Computed values

According to HSE06@PBE, a freestanding sheet of In2SeS (space group R3m) (2 ML) (remark: doubtful) has an electron affinity (EA) of 4.66 eV.

At the DFT (PBE) level, a (110)-oriented aluminium antimonide surface (11.0 Å thick film) shows an electron affinity (EA) of 4.25 eV. Experiment gives the (110) surface of AlSb (F-43m) an electron affinity of 3.65 eV (single crystal, (110) face, photoelectric threshold minus gap).